Computed values

1. free-standing slab model of the (011) surface of polar orthorhombic Pmn2_1 HfO2 containing 5 cation layers, indexed on a 3.4 × 5.1 × 3.8 Å cell, with 2 H2O taken up on each face per 43 Å² cell, faces named by its polarization as cut: r²SCAN+rVV10 (remark: not checked against measurements; the film left that phase as it relaxed, and what it became depends on the search) interlayer separation Δz between cation planes 1 and 2 (plane 1 at the positive polar surface) 3.143 Å, interlayer separation Δz between cation planes 2 and 3 (plane 1 at the positive polar surface) 3.153 Å, interlayer separation Δz between cation planes 3 and 4 (plane 1 at the positive polar surface) 3.149 Å, interlayer separation Δz between cation planes 4 and 5 (plane 1 at the positive polar surface) 3.136 Å
2. unsupported 6-cation-layer Hf0.5Zr0.5O2 (001) slab cleaved from the tetragonal P42/nmc phase, indexing cell: 3.6 × 3.6 × 5.2 Å, cation order: alternating Hf/Zr planes, NH3 coverage: 1 per 26 Å² cell on each face: r²SCAN+rVV10 (remark: not checked against measurements; the film left that phase as it relaxed, and what it became depends on the search) d_1,2 (cation layers numbered from the surface, mean of both surfaces) 2.672 Å, d_2,3 (cation layers numbered from the surface, mean of both surfaces) 2.683 Å, d_3,4 (cation layers numbered from the surface, mean of both surfaces) 2.665 Å